First-principles data

At the r2SCAN level, Gd₄Hf₃O₁₂ (R3) shows a formation energy of -3.7 eV/atom.
According to r2SCAN, B₇AsO₁₂ (P3₁) has a formation energy of -2.4 eV/atom.
At the r2SCAN level, quadruple perovskite CaCu₃V₄O₁₂ shows a formation energy of -2.2 eV/atom.
According to r2SCAN, Cs₃Pt₆Sn₂Ge₄ (Fmmm) has a formation energy of -0.5 eV/atom.